First-principles data

Q: What does HSE06 hybrid DFT give for the F–Mo complex (F_i–Mo_In) in bixbyite In2O3 (Ia-3) (charge 0, spin 1, on the In site with 6 O at a mean 2.19 Å, about C1 symmetry, nucleus: In with 6 O at 2.13 to 2.25 Å, 3.34 Å from the atom with the most spin)?
A: The quadrupole coupling eQVzz/h of ¹¹⁵In is 153 MHz, the field-gradient asymmetry η is 0.36, the net spin on the atom (in its Voronoi cell) is 0.011 electrons, the net s spin on the atom (in its PAW sphere) is 0.009 electrons and the net p spin on the atom (in its PAW sphere) is 0.004 electrons.